When MoCl5 adsorbed on a full inhibitor layer of butanethiol (bound by BuSH + OH* → C4H9S* + H2O; 2.7 per nm²) on amorphous TiO2 with 4.1 OH/nm² (1.46 nm² of surface per supercell) is calculated with r2SCAN+rVV10 (remark: one patch of a glass that a learned potential made), the nearest-neighbour distance from the molecule's Cl to surface Ti is 2.45 Å, the shortest molybdenum–sulfur distance, from the molecule to an inhibitor is 2.43 Å, the vertical position of the precursor's Mo atom relative to the topmost non-hydrogen atom of the unperturbed layer, positive above is -1.0 Å and the net Bader charge of the adsorbed molecule is -0.33 e.
When the reaction H2(g) + Cl* → H* + HCl(g) (exchange with a surface group; the two bonds swap partners) at a surface Ge atom on Cl-covered Ge(110) (1.36 nm² cell) is calculated with transition-state theory on rev-vdW-DF2//r2SCAN+rVV10 (remark: not checked against measurements; a higher saddle may lie on the way; includes the strain of a crowded layer), the log rate (base 10, s⁻¹ per free site) with the gas at 1 Torr as the initial state, at 300 °C is -9.0, the log rate (base 10, s⁻¹ per free site) with the gas at 1 Torr as the initial state, at 400 °C is -7.0 and the log rate (base 10, s⁻¹ per free site) with the gas at 1 Torr as the initial state, at 500 °C is -5.6.
When Mo_2/α-cristobalite SiO2(101), Cl coverage 4.9 per nm² (unreacted with the surface) is calculated with HSE06+D3(BJ)//r2SCAN+rVV10 (remark: the same calculation in r2SCAN+rVV10 missed its lab check; rests on an intact structure that is metastable against reacting with the surface), the energy of the heaped or upright form less the flat-lying form is 0.06 eV.
We ran rev-vdW-DF2 on *WO2F → *WO2 + *F over W(110) (remark: this method missed its lab check) and found that its reaction barrier measured from the adsorbed reactant is 1.24 eV.
We ran PBE0-D3(BJ) on gaseous Hf(SiCl3)Cl3 and found that its R(Hf-Si), central atom-ligand is 2.707 Å, its R(Hf-Cl), central atom-ligand is 2.293 Å, its IAO partial charge of the central Hf atom is 1.12 e and its q(Hf) of the central atom from Bader analysis is 2.25 e.
When Al on Si sites at the (211) twin boundary in C11b WSi2 (one segregated atom for every 0.85 nm² of boundary) is calculated with DFT (PBEsol) (remark: not checked against measurements), the impurity segregation energy at the most favourable site with respect to a substitutional lattice site in bulk WSi2 (negative = exothermic) is -0.57 eV.
We ran r2SCAN+rVV10 on H2O adsorption on AlN(10-10) bearing Al–NH2 and N–H terminations, one per top atom (coverage 1.08 × 10¹⁴ cm⁻², molecular state) (remark: not checked against measurements) and found that its adsorption energy, defined as E(adsorbate/surface) − E(surface) − E(free adsorbate) is -0.58 eV.
When the gas-phase dissociative ionization e⁻ + BMe2(NH3) → BMe2⁺ + NH3 + 2 e⁻ is calculated with CCSD(T)//ωB97X-D3(BJ) (remark: not checked against measurements), the 0 K thermochemical threshold energy is 6.89 eV.
When the gas-phase dissociative ionization e⁻ + Te(NH2)(NEtMe) → Te(NH2)⁺ + NEtMe + 2 e⁻ is calculated with PBE0-D3(BJ)//ωB97X-D3(BJ) (remark: not checked against measurements; a ground state's spin is unsure), the 0 K thermochemical threshold energy is 9.85 eV.
When tetragonal (P42/nmc) ZrO2 co-doped with Al on 12.5% and Si on 6.25% of the cation sites, with compensating vacancies on 3.12% of the O sites (zero pressure, one Zr26Al4Si2O62 SQS) is calculated with DFT-LDA (remark: the same calculation in r2SCAN+rVV10 missed its lab check), the εr^S (static, mean) is 32.7, the smallest eigenvalue of the static εr tensor at zero strain change is 20.8, the intermediate principal value of the clamped static dielectric tensor is 31.7 and the largest principal low-frequency dielectric constant, clamped (fixed strain) is 45.6.
When a neutral Be atom interacting with a neutral Na atom in vacuum (lowest electronic state found, relative to the separated-atom limit) is calculated with scalar-relativistic LDA (remark: not checked against measurements), the E_int at R = 0.6 Å is 90.07 eV, the E_int at R = 0.7 Å is 53.49 eV, the E_int at R = 0.8 Å is 33.10 eV, the E_int at R = 0.9 Å is 21.58 eV, the E_int at R = 1 Å is 14.87 eV and the E_int at R = 1.1 Å is 10.79 eV.
When Zn in place of one Nb atom 4.6 Å below the Nb(110) surface is calculated with rev-vdW-DF2, the signed vertical distance of Zn above the clean slab's top atoms is -4.57 Å, the Zn displacement from the ideal lattice site is 0.01 Å, the distance from the zinc atom to its nearest niobium neighbor is 2.84 Å, the AIM atomic charge q_Zn is -0.59 e and the largest shift in a host atom's position is 0.06 Å.